GaN(0001), with NH2 on three in four of the top Ga atoms and NH3 on the rest, after replacing 5.7 NH2 per nm² by F (1.05 nm² cell) was studied in r²SCAN+rVV10 (remark: from a provisional projection; the polar slab has an unscreened field), where its mean F-Ga ICOHP (added F bonded to 1 Ga) equals -6.51 eV and its mean F-Ga bond order ICOBI (added F bonded to 1 Ga) equals 0.58.
hydroxylated β-Ga2O3(010), with 5.8 terminal OH and 5.8 bridging OH per nm², after adsorbing 0.7 HF per nm² (1.37 nm² cell) was studied in r²SCAN+rVV10 (remark: from a provisional projection), where its mean F-Ga ICOHP (added F bonded to 1 Ga) equals -5.92 eV and its mean F-Ga bond order ICOBI (added F bonded to 1 Ga) equals 0.51.